Calculated properties

* single W adatom on Mn-substituted Ru(0001) (Mn in 1/4 of the top layer): PBEsol (remark: the added element's arrangement is assumed) shortest distance to an Ru atom at the most stable adsorption site 2.33 Å, vertical adatom height in the most favourable adsorption site, referenced to the clean surface's outermost atom 1.68 Å, Bader charge at the preferred adsorption site 0.44 e, adatom spin moment magnitude (Hirshfeld) at the preferred adsorption site 0.04 μB
* Pca2₁ Hf0.5Zr0.5O2 with Sc on 3.12% and Ta on 3.12% of the cation sites, zero external stress, one special quasi-random Hf15Zr15ScTaO64 cell, domain-wall-free switching with interchange of the spacer and polar layers: HSE06 on r2SCAN+rVV10 geometries (remark: another path to the same state is lower) computed energy band gap (at the transition state) 5.8 eV
* H-covered Si(001)-2×1, reaction SiHCl3(g) + H* → SiHCl2* + HCl(g) (exchange with a surface group; the two bonds swap partners) at a surface Ge atom next to Si, surface supercell of 2.36 nm²: rev-vdW-DF2//r2SCAN+rVV10 (remark: not checked against measurements) E_ads before reaction (negative = bound) -0.27 eV, net reaction energy including product desorption, from separated reactants to separated products 0.37 eV, E(adsorbed products) − E(separated reactants), before desorption 0.24 eV, energy needed to release the adsorbed product into the gas phase 0.14 eV
* α-Al2O3, carbon atom occupying an aluminum lattice site (C(Al)): G0W0@r2SCAN + r2SCAN relaxation energies (remark: the host's gap may be too narrow; not converged with the cell's size; not checked against measurements) charge-state transition level (+/0) referenced to the VBM 5.41 eV, acceptor ionization energy (0/-) 6.08 eV, charge-state transition level (-/2-) referenced to the VBM 6.55 eV
* monoclinic HfO2 in P21/c, interstitial Ta, net spin 1 μB at charge -2 and 0 μB at charge -3: r2SCAN (remark: one charge is never the lowest (negative U); one charge would lose its carrier to a band; such energies were too low in their lab check) vertical photoionization energy for electron emission from charge state -3 0.51 eV
* Ge in #227, B replacing Ge at the 90° Lomer dislocation, Burgers vector 1/2⟨110⟩, line along ⟨110⟩, glide plane (001), core structure: 5/7 ring, one defect per 16.1 Å of line: HSE06 on r2SCAN geometries (remark: the same calculation in r2SCAN missed its lab check in Si; an electronic state is unsure; the crystal between the cell's cores is strongly sheared) defect–dislocation interaction energy at defect charge q = -1, with attraction counted as positive 0.76 eV
* pristine W(110), pentakis(dimethylamido)tantalum adsorbed on a full inhibitor layer of aniline (bound by aniline → C6H6N* + ½ H2; 2.0 per nm²), supercell area of 1.48 nm²: transition-state theory on optB88-vdW//r2SCAN+rVV10 (remark: not checked against measurements; with estimated vibrations) Arrhenius activation energy of molecular desorption at 250 °C 1.15 eV, log10 of the first-order rate constant for molecular desorption in s⁻¹ at 150 °C 5.9, log10 of the first-order rate constant for molecular desorption in s⁻¹ at 250 °C 8.5, log10 of the first-order rate constant for molecular desorption in s⁻¹ at 350 °C 10.3
* the aqueous oxidation of the Si-Si bond of Si(SiH3)2(OH)-SiH3 (a cluster model of silicon) by HO2⁻, 1 further explicit water, etchant at 1 mol/L, multistep oxidation: ωB97M-V/C-PCM//B3LYP-D4 (remark: this method missed its lab check; with so few waters the separated reactants lie too high, so the etchant seems too reactive) G_rel of the reactant complex (RC) at 25 °C, with the infinitely separated reactants set to zero -25.2 kJ mol⁻¹, ΔG of TS1 for Si-O bond formation at 25 °C with respect to the separate reactants -3.7 kJ mol⁻¹, ΔG of the adduct intermediate with respect to the separate reactants at 25 °C -24.1 kJ mol⁻¹, G(product complex) − G(separated reactants) at 25 °C -550.8 kJ mol⁻¹
* C in place of Si at the (011) twin boundary in C54-phase TiSi2, 3.53 solutes/nm², a < b < c setting: LAK + Landauer transport (remark: the same calculation in r2SCAN missed its lab check on pure metals' clean boundaries) RA_doped − RA_clean 0.173 fΩ m², area-specific resistance 0.983 fΩ m², 1 − T̄ (T̄ = mean electron transmission probability) 37.7 %, G/A (Landauer) 0.3838 ×10¹⁵ S/m²
* amorphous mixed oxide of indium, gallium and zinc in the atomic proportions 3:1:1, Ga atom (bonded to 5 O; 3.49 Å from the defect) at an O vacancy holding one H (charge -1; as H on metal; the missing O was bonded to 2 In and 1 Zn; nearest metals In at 1.6 Å, In at 2.1 Å, In at 2.2 Å, Zn at 2.6 Å and Zn at 3.1 Å): r2SCAN (remark: not checked against measurements; a learned potential made the glass; it may ionize in a larger cell; metals trap two of the electrons, and in HSE06 such forms are almost never as stable as charge +1; without the cell's charged background, about 0.2 eV higher per unit of positive charge; with the core hole its sign may differ) Ga 1s binding energy shift in the initial-state approximation, relative to the Ga mean in the pristine film 0.06 eV, Ga 1s binding energy shift in the initial-state approximation, relative to the same atom without the defect 0.04 eV
* fragmentation of an isolated CF3COOH molecule into CF3CO⁻ and OH upon electron attachment, parent molecule: trifluoroacetic acid: ωB97M-V//ωB97X-D3(BJ) (remark: not checked against measurements) reaction threshold energy from thermochemistry at 0 K 3.07 eV
* Si, pair made of a hydrogen interstitial and an iron interstitial (H(i)–Fe(i)), net magnetization 2 μB (q = +1), 3 μB (q = 0), metastable geometry for q = 0: r2SCAN (remark: this method missed its lab check) charge-state transition level (+/0) referenced to the VBM 0.65 eV, donor ionization energy (+/0) 0.13 eV
* CpH on Cu(111): optB88-vdW//rev-vdW-DF2 (remark: the same calculation in rev-vdW-DF2 missed its lab check) E_ads (negative if bound) -0.60 eV, ΔE_form (ref. CH4(g) and H2(g)) 5.38 eV
* amorphous indium-gallium oxide (1:5 In:Ga), O atom (bonded to 3 Ga; 1.78 Å from the defect) at interstitial H (charge +1; as a hydroxyl; nearest metals Ga at 2.3 Å, Ga at 2.6 Å, Ga at 2.6 Å, Ga at 2.7 Å and Ga at 2.9 Å): r2SCAN (remark: not checked against measurements; a learned potential made the glass; without the cell's charged background, about 0.2 eV higher per unit of positive charge; with the core hole its sign may differ) O 1s binding energy shift in the initial-state approximation, relative to the O mean in the pristine film 0.00 eV, O 1s binding energy shift in the initial-state approximation, relative to the same atom without the defect 0.36 eV
* wurtzite ZnO doped with 4.17% Sr on the cation sites, cell relaxed to zero stress, single Zn46Sr2O48 SQS, all units switched together via the layered hexagonal phase: PBEsol (remark: the same calculation in r2SCAN+rVV10 missed its lab check; real films switch at far lower fields) intrinsic coercive field from the maximum slope of the switching path, forward 19.4 MV/cm, intrinsic Ec from the steepest slope of the path (backward) 19.2 MV/cm
* RuAl(110) with 9.0 fluorine atoms per square nanometre on the terrace, etch step *AlF2 + *F → AlF3(g) (the Al is an adatom, and takes F from the terrace), cell area 1.00 nm²: rev-vdW-DF2//r2SCAN+rVV10 (remark: not checked against measurements; its electronic state is in doubt; other bonds change too; r2SCAN+rVV10's magnetism here may be an artefact) barrier height measured from the initial state of the reaction path 0.87 eV, reverse reaction barrier with the products still adsorbed 0.50 eV, highest overall barrier between any state and a later state, with the desorption step counted 1.86 eV